Computed values

According to r2SCAN+D3(BJ)-ATM, vanadium replacing Hf in HfSiO₄ in I4₁/amd (V doping level: 25%) has a total magnetization of the cell of 1 Bohr magnetons and a maximum local spin moment of 0.980 Bohr magnetons.

At the HSEsol level, Ni(Ag) (site 3 of 4) in Ag₂Cu₃In in P3m1 (1-in-16 replacement) shows a DOS within ~0.4 eV of E_F of 0.259 states/eV per atom.

According to PET-OMAD-S (machine-learned potential), La(W) in α-WC (1-in-18 replacement) has a substitution energy of 6.15 eV.

At the DFT (r2SCAN) level, Sn(Ga) in Na₃GaI₄ in I4/mmm (1-in-4 replacement) (remark: doubtful) shows a total magnetization of the cell of 0.333 Bohr magnetons and a maximum local spin moment of 0.159 Bohr magnetons.

According to DFT (LDA), hexagonal GaTe in P6₃/mmc has a calculated gap between the highest occupied and lowest unoccupied levels of 0.000 eV.

At the hybrid DFT (HSE06) level, a slab cut parallel to the (110) plane of Ti₃RhPt₂ (t_film ≈ 8 Å, surface ∥ parent {110}_tet) shows a calculated band gap E_g of 0.00 eV.

At the BEEF-vdW level, Lu(Y) in Y₂Co₃ZnGe₄ in C222 (1-in-6 replacement) (remark: doubtful) shows a total magnetization of the cell of 2.359 Bohr magnetons.

According to DFT (r2SCAN), CdHg₂Se₃ in Cmc2₁ has an isotropic shear modulus μ (Hill approximation) of 13.54 GPa, a Young's modulus (Voigt–Reuss–Hill average) of 37.27 GPa, an E_mix (ref. CdSe and HgSe, both P63mc) of 4.581 meV/atom, a ν (Hill average) of 0.376, a speed of sound (longitudinal, polycrystalline) of 3.111 km/s and a polycrystalline transverse sound velocity of 1.386 km/s.

According to SCAN+rVV10, Po₆Bi₄As₂Se₃ in C2/m (remark: doubtful: it includes the strain energy of another functional's geometry) has an E_mix (ref. Po₂As₂Se and Po₂Bi₂Se, both R3̄m) of 27.69 meV/atom.

According to DFT (PBEsol), a slab cut parallel to the (001) plane of Nb (roughly 14 angstroms thick) has a DOS within ~0.2 eV of E_F of 1.090 states/eV per atom.

According to DD-r2SCANH, O(F) (site 1 of 2) in trirutile Li₂TiF₆ (O doping level: 4.17%) has a calculated width of the largest electronic gap close to E_F of 6.923 eV, a calculated gap between the highest occupied and lowest unoccupied levels of 6.923 eV, a total magnetization of the cell of 1 Bohr magnetons and a maximum local spin moment of 0.774 Bohr magnetons.

At the hybrid DFT (HSE06) level, Zr₆Ga₂P in P6̄2m shows a DOS within ~0.4 eV of E_F of 0.625 states/eV per atom, an isotropic shear modulus μ (Hill approximation) of 78.01 GPa, a Young's modulus (Voigt–Reuss–Hill average) of 194.4 GPa, a C11 of 224.2 GPa, a C12 of 68.31 GPa and a C13 of 89.73 GPa.

According to HISS, Ru₁₁Rh₃ in P3m1 has a DOS within ~0.4 eV of E_F of 0.660 states/eV per atom.

According to r2SCAN+D3(BJ), a neutral Ti vacancy (site 2 of 2) in HfTi2SiO8 in Imm2 (48-atom cell, from the pure elements) (remark: doubtful: the cell's symmetry or starting geometry may have kept it from a lower structure) has a formation energy of 15.11 eV.

At the r2SCAN+D3(BJ) level, P substituting for S (site 3 of 3) in In7GaSe5S3 in P3m1 (1 in 12) shows a total magnetization of the cell of 1 Bohr magnetons and a maximum local spin moment of 0.286 Bohr magnetons.

According to r2SCAN+SOC, PdAu2In in I-4m2 has a DOS within ~0.4 eV of E_F of 0.336 states/eV per atom.

According to PBEsol+DMFT, Sc2Rh4InAl in P4/mmm has a largest screened d-shell local moment in the paramagnetic phase of 0.012 Bohr magnetons, a max. instantaneous d moment of 1.164 Bohr magnetons and a m*/m_band of 1.052.

According to DFT (r2SCAN), CaPd4Au8 in C2/m has an a of 10.76 Å, a lattice parameter b of 9.199 Å and a c-axis length of 5.582 Å.

According to r2SCAN+rVV10, a neutral Li-on-Ta antisite in LiTaCoAl in F-43m (32-atom cell) has a total magnetization of the cell of 3.995 Bohr magnetons and a maximum local spin moment of 0.474 Bohr magnetons.

According to DFT (r2SCAN), a Sc₅AuCu₄(110) slab in P4/mmm (9.2 Å thick film) has an average nearest-neighbor distance ⟨d_NN⟩ of 2.659 Å, a distance between the top and bottom atomic planes of the slab of 7.217 Å and a smallest interatomic separation of 2.620 Å.

According to DFT (PBEsol), a Mg₃Y₃Au₂Cu(101̄0) slab in P6̄2m (13.0 Å thick film) has a DOS within ~0.2 eV of E_F of 0.825 states/eV per atom.

According to DFT (PBEsol), a Hf₃ZrC₂N₂(010) slab in C2/m (4.9 Å thick film) has a DOS within ~0.2 eV of E_F of 0.419 states/eV per atom.

At the DFT (PBEsol) level, LiRaFeF₆ in P312 shows a bulk modulus K of 48 GPa.

According to hybrid DFT (HSE06), Al₄HfZr₂C₆ in R3̄m has a calculated band gap E_g of 0.00 eV.